Calculated properties

Compound  System  Functional  Remark  Log10 of an upper bound on the rate constant in s⁻¹ (300 °C, in 100 Pa of N2)
the gas-phase reaction Rh(Me-amd)(CO)2 → Rh(Me-amd)(CO) + CO  Me-amd: N,N'-dimethylacetamidinate  a collision-limit estimate on CCSD(T)//PBE0-D3(BJ) with Lindemann falloff  not checked against measurements  -1.1
the gas-phase reaction CH3C(CH2)NH2 → CH2C(CH2)NH2 + H  -  a collision-limit estimate on CCSD(T)//PBE0-D3(BJ) with Lindemann falloff  not checked against measurements; the program warned about an electronic state  -17.6
gas-phase reaction BH2N(C(CH3)(NCH3))(CH3) → BH2N(C(CH3)(N))(CH3) + CH3  -  a collision-limit estimate on r²SCAN-D4//PBE0-D3(BJ) with Lindemann falloff  not checked against measurements  -8.1